Simulation summary

* wurtzite zinc oxide, As at the O position, neutral charge state, 1 unpaired electron, defect concentration 1 × 10²⁰ cm⁻³, T = 300 K, RTA: PBEsol (partly with r2SCAN force constants) + T-matrix and Boltzmann transport (remark: the same calculation in r2SCAN missed its lab check; leaves out scattering by the defect's spin or reorientation; sensitive to a small gap between the defect's levels) phonon frequency at 50% cumulative lattice thermal conductivity 2.6 THz, phonon mean free path Λ corresponding to a normalized cumulative thermal conductivity of 50% 45 nm
* cubic boron nitride, F at the N position, neutral defects, 1 × 10²⁰ cm⁻³, 300 K, RTA: HSE06 (partly with r2SCAN force constants) + T-matrix and Boltzmann transport (remark: the same calculation in r2SCAN missed its lab check; from a small supercell, whose images affect the defect strongly; rough, as a distortion around the defect is nearly unstable) phonon frequency at 50% cumulative lattice thermal conductivity 10 THz, phonon mean free path Λ corresponding to a normalized cumulative thermal conductivity of 50% 110 nm
* zinc-blende indium phosphide (F-43m, #216), O at the P position, +1 charge state, 1 × 10²⁰ defects per cm³, at 300 K within the relaxation time approximation, excluding scattering by free carriers: PBEsol (partly with r2SCAN force constants) + T-matrix and Boltzmann transport (remark: the same calculation in r2SCAN missed its lab check on dopants that give free carriers; the defect's scattering is probably a little low; the change in the bonds probably reaches beyond the atoms calculated) phonon frequency at 50% cumulative lattice thermal conductivity 1.3 THz, phonon mean free path Λ corresponding to a normalized cumulative thermal conductivity of 50% 500 nm
* alpha-aluminum oxide, Fe at the Al position, charge q = 0, 2S = 5, n_def = 1×10²⁰ cm⁻³, T = 300 K, BTE-RTA: r2SCAN + T-matrix and Boltzmann transport (remark: this method missed its lab check; leaves out scattering by the defect's spin or reorientation) phonon frequency at 50% cumulative lattice thermal conductivity 4.5 THz, phonon mean free path Λ corresponding to a normalized cumulative thermal conductivity of 50% 53 nm
* rhombohedral indium gallium zinc oxide (R3m, #160), As at the Ga position, RTA, T = 300 K, defect concentration 1×10²⁰ cm⁻³, charge state 0, ordered model: HSE06 (partly with r2SCAN force constants) + T-matrix and Boltzmann transport (remark: the same calculation in r2SCAN missed its lab check; the real, disordered material conducts heat much less well) phonon frequency at 50% cumulative lattice thermal conductivity 1.3 THz, phonon mean free path Λ corresponding to a normalized cumulative thermal conductivity of 50% 230 nm
* cubic boron arsenide (F-43m, #216), Cr at the B position, charge q = 0, 2S = 3, n_def = 1×10²⁰ cm⁻³, T = 300 K, BTE-RTA: PBEsol (partly with r2SCAN force constants) + T-matrix and Boltzmann transport (remark: the same calculation in r2SCAN missed its lab check; leaves out scattering by the defect's spin or reorientation; from a small supercell, whose images affect the defect strongly; rough, as an atom is too loosely held to be harmonic) phonon frequency at 50% cumulative lattice thermal conductivity 5.6 THz, phonon mean free path Λ corresponding to a normalized cumulative thermal conductivity of 50% 53 nm
* 4H-silicon carbide, Y at the C position, off-center Y_C at the k site of the 4H polytype, +2 charge state with 1 unpaired electron, 1×10²⁰ defects cm⁻³, RTA at 300 K without free-carrier scattering: PBEsol (partly with r2SCAN force constants) + T-matrix and Boltzmann transport (remark: the same calculation in r2SCAN missed its lab check on dopants that give free carriers; the defect's scattering is probably a little low; leaves out scattering by the defect's spin or reorientation; from a small supercell, whose images affect the defect strongly) phonon frequency at 50% cumulative lattice thermal conductivity 2.0 THz, phonon mean free path Λ corresponding to a normalized cumulative thermal conductivity of 50% 1600 nm
* zinc-blende InAs (F-43m), interstitial Si, charge +2, no free-carrier scattering, 1e20 defects/cm³, 300 K, relaxation-time approximation: HSE06 (partly with r2SCAN force constants) + T-matrix and Boltzmann transport (remark: the same calculation in r2SCAN missed its lab check on dopants that give free carriers; the defect's scattering is probably a little low) phonon frequency at 50% cumulative lattice thermal conductivity 0.95 THz, phonon mean free path Λ corresponding to a normalized cumulative thermal conductivity of 50% 570 nm
* cubic diamond (carbon), substitutional Ni atom, within the relaxation time approximation at 300 K, 1 × 10^20 defects per cm^3, each with charge -1 and 3 unpaired electrons, no scattering by free carriers: PBEsol (partly with r2SCAN force constants) + T-matrix and Boltzmann transport (remark: the same calculation in r2SCAN missed its lab check on dopants that give free carriers; leaves out scattering by the defect's spin or reorientation; from a small supercell, whose images affect the defect strongly) phonon frequency at 50% cumulative lattice thermal conductivity 7.2 THz, phonon mean free path Λ corresponding to a normalized cumulative thermal conductivity of 50% 250 nm
* c-indium(III) oxide, Cr at the In position, C2-symmetric In site, charge +1, 2 unpaired electrons, no free-carrier scattering, 1e20 defects/cm³, 300 K, relaxation-time approximation: HSE06 (partly with r2SCAN force constants) + T-matrix and Boltzmann transport (remark: the same calculation in r2SCAN missed its lab check on dopants that give free carriers; the defect's scattering is probably a little low; leaves out scattering by the defect's spin or reorientation) phonon frequency at 50% cumulative lattice thermal conductivity 1.5 THz, phonon mean free path Λ corresponding to a normalized cumulative thermal conductivity of 50% 120 nm
* diamond cubic silicon (Fd-3m, #227), substitutional Fe atom, q = -1, S = 1/2, n_def = 1 × 10²⁰ cm⁻³, T = 300 K, RTA solution, no scattering by free electrons or holes: PBEsol (partly with r2SCAN force constants) + T-matrix and Boltzmann transport (remark: the same calculation in r2SCAN missed its lab check on dopants that give free carriers; leaves out scattering by the defect's spin or reorientation; rough, as its electronic state depends on the k-points) phonon frequency at 50% cumulative lattice thermal conductivity 3.7 THz, phonon mean free path Λ corresponding to a normalized cumulative thermal conductivity of 50% 76 nm
* diamond-cubic germanium, substitutional Au atom, -1 charge state, 1 × 10²⁰ defects per cm³, at 300 K within the relaxation time approximation, excluding scattering by free carriers: HSE06 (partly with r2SCAN force constants) + T-matrix and Boltzmann transport (remark: the same calculation in r2SCAN missed its lab check on dopants that give free carriers; rough, as its electronic state depends on the k-points; the force constants are rough) phonon frequency at 50% cumulative lattice thermal conductivity 0.96 THz, phonon mean free path Λ corresponding to a normalized cumulative thermal conductivity of 50% 240 nm